LAK on r²SCAN geometries predicts that a Zn atom (neighbours O at 1.96, 1.99, 2.03 and 2.05 Å; nearest metal In at 3.16 Å; 2.34 Å from the defect) at an O vacancy (charge +2; the missing O was bonded to 2 In and 2 Zn; nearest metals Zn at 2.3 Å, In at 2.5 Å, Zn at 3.1 Å, Ga at 3.3 Å and In at 3.3 Å) in low-density amorphous InGaZnO₄ (5.24 g/cm³) (remark: such values missed their lab check; a learned potential made the glass) has a ⁶⁷Zn NMR quadrupolar coupling parameter C_Q of 51.4 MHz and an electric-field-gradient (EFG) asymmetry η of 0.03.

HSE06-D3(BJ)//r²SCAN+rVV10 with a ωB97M-V cluster correction gives the etch step (*O)3Si(CF3) + HF(g) + H2O(g) → (*O)2SiF(CF3) + *OH + H2O(g) (HF breaking the Si-O back bond, with H2O as the proton's relay) on α-cristobalite SiO2(101) with 4.9 single silanols per nm² (1.63 nm² cell) (remark: r2SCAN+rVV10 missed its lab check on barriers; a lower path may exist; the saddle may be that of another motion) an activation barrier relative to the adsorbed reactants of 1.57 eV and a ΔETS vs. isolated reactants of 0.32 eV.